{"compound": "trigonal InSiS3", "space_group": "P-31m", "method": "HSE06+D3(BJ)", "bulk modulus [GPa]": 42}